According to SOGGA, CaVO2H (P4/mmm) (remark: not the ground state; doubtful) has a bulk modulus B of 163 GPa.

At the HSE06 level, Sr3Bi2Se6 (R-3m) shows a computed minimum vertical band gap of 1.244 eV.

At the PBEsol level, CdAl2S4 (I4/m) shows a maximum phonon frequency at Γ (simulation cell) of 484.5 cm^-1.

At the r²SCAN level, Y3AlN (Pm-3m) shows an electron-phonon coupling constant λ of 0.222 and a mean free path l_e of conduction electrons at 300 K of 9.155 nm.